{"formula": "Chevrel-phase LaMo₆S₈", "case": "selenium dopant on a sulfur site (Se_{S}) (4-fold site), substitution level 1/16", "xc": "r2SCAN", "remark": "doubtful", "DOS near EF (about ±0.4 eV) [states/eV per atom]": 0.288}